At the HISS level, Ac₂SiBr₂ (P3̄m1, No. 164) shows a computed band-gap energy of 0.98 eV.

According to PBEsol+DMFT, La₃NiInSbS₆ (P1, No. 1) (middle pair) (remark: not the ground state) has a long-time d-shell moment in the paramagnet (maximum over sites) of 0.779 μ_B and a largest unscreened (instantaneous) d-shell local moment of 1.054 μ_B.